Calculated properties

orthorhombic Cl3CsCu2 (Cmcm, orthorhombic); r2SCAN+rVV10; density 4.12 g/cm³; energy relative to competing phases 32 meV per atom; cohesive energy per atom 3.37 eV/atom